Computed values

When the reaction O-H* + Ru(dmbd)(CO)3 → O-Ru(CO)3(dmbd·H)* (Ru(dmbd)(CO)3 = tricarbonyl(2,3-dimethylbutadiene)ruthenium) at a full inhibitor layer of acetic acid (bound by AcOH + OH* → C2H3O2* + H2O; 3.4 per nm²) on a-SiO2 with a surface OH coverage of 4.1 per nm² (1.45 nm² supercell, gas pressure 10 Pa) is calculated with transition-state theory on optB88-vdW//r2SCAN+rVV10 (remark: not checked against measurements; one patch of a glass that a learned potential made; the slab has a lower form; with estimated vibrations), the log10 of the net rate per site in s⁻¹, ignoring competing reactions (150 °C) is -21.9, the log10 of the net rate per site in s⁻¹, ignoring competing reactions (250 °C) is -17.8 and the log10 of the net rate per site in s⁻¹, ignoring competing reactions (350 °C) is -15.0.
We ran transition-state theory on optB88-vdW//r2SCAN+rVV10 on the reaction Si(nPr)(OMe)3 → C6H15O3Si* + H* (by C-H scission; Si(nPr)(OMe)3 = trimethoxy(propyl)silane) on clean W(110) (1.13 nm² supercell, gas pressure 10 Pa) (remark: r2SCAN+rVV10 missed its lab check on sticking probabilities; other bonds change too; the adsorbed molecule has a nearly broken bond; with estimated vibrations) and found that its log10 of the net rate per site in s⁻¹, ignoring competing reactions (150 °C) is 4.3, its log10 of the net rate per site in s⁻¹, ignoring competing reactions (250 °C) is 4.3, its log10 of the net rate per site in s⁻¹, ignoring competing reactions (350 °C) is 4.2 and its log10 of the net rate per site in s⁻¹, ignoring competing reactions (450 °C) is 4.2.
When the reaction HfCpCl3 → C5H4Cl3Hf* + H* (by C-H scission; HfCpCl3 = trichloro(cyclopentadienyl)hafnium) at a full inhibitor layer of acetylacetone (enol) (bound by Hacac → C5H7O2* + ½ H2; 2.5 per nm²) on clean Ru(0001) (1.57 nm² supercell, gas pressure 10 Pa) is calculated with transition-state theory on optB88-vdW//r2SCAN+rVV10 (remark: not checked against measurements; assumes that the H is carried off; the inhibitors move aside, over an unknown barrier; with estimated vibrations), the log10 of the net rate per site in s⁻¹, ignoring competing reactions (150 °C) is -1.7, the log10 of the net rate per site in s⁻¹, ignoring competing reactions (250 °C) is -1.8 and the log10 of the net rate per site in s⁻¹, ignoring competing reactions (350 °C) is -1.8.
We ran transition-state theory on rev-vdW-DF2//r2SCAN+rVV10 on the reaction N-H* + HBpin → N-B(pin)* + H2 (HBpin = pinacolborane) on amorphous Si3N4 with 4.3 NH2 and 4.3 NH per nm² (1.16 nm² cell, gas at 10 Pa) (remark: this method missed its lab check on sticking probabilities; its edge-sharing tetrahedra may be unusually reactive; one patch of a glass that a learned potential made; the slab has a lower form) and found that its log10 of the net rate per site in s⁻¹, ignoring competing reactions (150 °C) is -3.2, its log10 of the net rate per site in s⁻¹, ignoring competing reactions (250 °C) is -3.0, its log10 of the net rate per site in s⁻¹, ignoring competing reactions (350 °C) is -2.8 and its log10 of the net rate per site in s⁻¹, ignoring competing reactions (450 °C) is -2.6.
We ran transition-state theory on optB88-vdW//r2SCAN+rVV10 on the reaction [C2H3O2]* + Hf(NEtMe)4 → NEtMe* + [C2H3O2]Hf(NEtMe)3* (Hf(NEtMe)4 = tetrakis(ethylmethylamido)hafnium) at a full inhibitor layer of acetic acid (bound by AcOH + OH* → C2H3O2* + H2O; 6.7 per nm²), less one molecule per cell, on a-HfO2 with a surface OH coverage of 6.7 per nm² (1.19 nm² supercell, gas pressure 10 Pa) (remark: not checked against measurements; an unconfirmed saddle; crowded by its periodic images; one patch of a glass that a learned potential made; the product can fall back, so it assumes a further step that takes 1 s; with estimated vibrations) and found that its log10 of the net rate per site in s⁻¹, ignoring competing reactions (150 °C) is -24.2, its log10 of the net rate per site in s⁻¹, ignoring competing reactions (250 °C) is -23.5 and its log10 of the net rate per site in s⁻¹, ignoring competing reactions (350 °C) is -23.0.
When the reaction O-H* + Mo(PhEt)2 → O-Mo(PhEt)(PhEt·H)* (Mo(PhEt)2 = bis(ethylbenzene)molybdenum) at a full inhibitor layer of bis(dimethylamino)dimethylsilane (bound by SiMe2(NMe2)2 + H* → SiC4H12N* + C2H7N; 1.8 per nm²) on a-Al2O3 with a surface OH coverage of 7.2 per nm² (1.11 nm² supercell, gas pressure 10 Pa) is calculated with transition-state theory on optB88-vdW//r2SCAN+rVV10 (remark: not checked against measurements; a spectator ligand has slipped on or left its metal; an unconfirmed saddle; crowded by its periodic images; one patch of a glass that a learned potential made; the product can fall back, so it assumes a further step that takes 1 s; the slab has a lower form; with estimated vibrations), the log10 of the net rate per site in s⁻¹, ignoring competing reactions (150 °C) is -26.9, the log10 of the net rate per site in s⁻¹, ignoring competing reactions (250 °C) is -24.0 and the log10 of the net rate per site in s⁻¹, ignoring competing reactions (350 °C) is -22.8.
When the reaction Mo(NtBu)2(NMe2)2 → Mo(NtBu)(NMe2)2* + NtBu* (Mo(NtBu)2(NMe2)2 = bis(tert-butylimido)bis(dimethylamido)molybdenum) on bare Mo(110) (1.54 nm² cell, gas at 10 Pa) is calculated with transition-state theory on rev-vdW-DF2//r2SCAN+rVV10 (remark: this method missed its lab check on sticking probabilities), the log10 of the net rate per site in s⁻¹, ignoring competing reactions (150 °C) is 4.2, the log10 of the net rate per site in s⁻¹, ignoring competing reactions (250 °C) is 4.1, the log10 of the net rate per site in s⁻¹, ignoring competing reactions (350 °C) is 4.1 and the log10 of the net rate per site in s⁻¹, ignoring competing reactions (450 °C) is 4.0.